Ir(111), with a quarter layer of O in fcc hollows (2×2), after adsorbing 11.8 F per nm², reaction HF(g) → F(surface) + 1/2 H2(g), 1.02 nm² cell; r2SCAN+rVV10 (remark: this method missed its lab check; a rebuilt layer, which a real surface needn't reach; r2SCAN+rVV10's magnetism here may be an artefact); mean reaction energy (from zero up to this coverage): 0.50 eV
IrAl in Pm-3m, randomly placed Si atoms on Al sites, 2.8 per 100 lattice sites, or 6% of the Al sites; r2SCAN on PBEsol geometries; density of states at the Fermi level: 0.32 states/(eV atom)